First-principles data

| Crystal | Space group | Case | Functional | Result |
|---|---|---|---|---|
| mullite-type Bi2Ga4O9 | - | conduction-band electrons | HSE06 with spin–orbit coupling | highest power factor over relaxation time (with a coefficient of at least 100 microvolt per K, 300 K) 4.0 ×10¹⁰ W/(m K² s) |
| Ca2MgTeO6 | P21/c | conduction-band electrons | HSE06 with spin–orbit coupling | Seebeck coefficient at 900 K (doping 1e+18 per cm³) -558 μV/K; Seebeck coefficient at 900 K (doping 1e+19 per cm³) -361 μV/K; Seebeck coefficient at 900 K (doping 1e+20 per cm³) -177 μV/K |